First-principles data

1. SrMgCdAs2O8 (R3): r²SCAN+D3(BJ) (remark: doubtful: the cell and its end members may not have kept one structure) E_mix (ref. SrMg2As2O8 and SrCd2As2O8, both R-3) 23.27 meV atom⁻¹